First-principles data

Compound & System & Method & Remark & Isotropic ⁷³Ge hyperfine constant [MHz] & ⁷³Ge anisotropic hf coupling A_aniso (A∥ = A_iso + 2A_aniso) [MHz] \\
\hline
Ge & substitutional As dopant complexed with the vacancy, at the measured lattice, charge -2, spin 1/2, about Cs symmetry, nucleus: Ge with 4 Ge at 2.46 to 2.51 Å, 4.45 Å from the atom with the most spin, mean of 2 alike & DD-PBE0 on HSE06 geometries & probably depends on the cell's size; sensitive to the k-mesh; the isotropic part lacks core polarization & -5.76 & -0.82 \\